DFT results

formula & symmetry & case & functional & remark & result \\
\hline
Zn$_5$S$_2$Se$_3$ & Cm & Ga on the Zn site (site 3 of 3), 1 in every 15 substituted & PBEsol & doubtful: the moment doesn't fit the electron count, so bands are partly filled on this k-mesh & total spin magnetic moment of the cell 0.555 μ_B; max. atomic spin moment m$_s$ 0.127 μ_B \\
Rb5AuO2Po & P4/mmm & - & HSE06 & - & computed widest DOS gap near the Fermi level E$_F$ 2.214 eV; computed HOMO-LUMO gap 2.214 eV \\
Ru2OsP12 & P1 & - & r2SCAN & - & median photon energy of the optical transitions 4.422 eV; excess enthalpy over a mechanical mixture of P$\bar{1}$ OsP$_4$ and P$\bar{1}$ RuP$_4$ 0.680 meV per atom \\
YZr$_2$Zn & P4mm & neutral Zr vacancy defect (next to 1 Y, 4 Zn and 8 Zr), 32-atom host supercell & LDA & - & near-Fermi-level density of states (DOS, window half-width ≈ 0.4 eV) 1.075 states/eV per atom \\
VMoN$_2$ (11$\bar{2}$0) surface & P$\bar{6}$m2 & 8.4 Å thick & PET-OMAD-S (machine-learned potential) & - & surface energy γ 2.83 J/m² \\
MnGa$_4$ & R$\bar{3}$m & Ru on the Mn site, 1 in every 6 substituted & PBEsol & - & near-Fermi-level density of states (DOS, window half-width ≈ 0.4 eV) 0.460 states/eV per atom; spin polarization P close to the Fermi level 8.87 %; total spin magnetic moment of the cell 0.234 μ_B; max. atomic spin moment m$_s$ 1.260 μ_B \\
Fe$_5$As (0 1 0) surface & Cmmm & 11.8 Å thick & HSE06 & doubtful & WF 4.66 eV \\
wurtzite-derived BeSiN$_2$ & - & Ir on the Be site, 1 in every 8 substituted & HSE06 & - & computed widest DOS gap near the Fermi level E$_F$ 1.934 eV; computed HOMO-LUMO gap 1.934 eV; total spin magnetic moment of the cell 3 μ_B \\
TiGe (0 0 1) surface & Cmcm & 5.5 Å thick & HSE06 & - & near-Fermi-level density of states (DOS, window half-width ≈ 0.2 eV) 0.138 states/eV per atom \\
TaCu$_5$ (1 0 1) surface & P4/mmm & 10.5 Å thick & r2SCAN+SOC & doubtful: it includes the strain energy of another functional's geometry & surface energy γ 2.04 J/m² \\
MgZn$_2$Se$_2$Te & P3m1 & neutral Se vacancy defect (site 2 of 4), 48-atom simulation cell, with respect to the elemental phases & PBEsol+D3 & doubtful: it includes the strain energy of another functional's geometry & E$_f$ 4.34 eV \\
NiCu$_2$ (0001) surface & P$\bar{3}$m1 & 18.4 Å thick & r2SCAN & - & WF 4.92 eV \\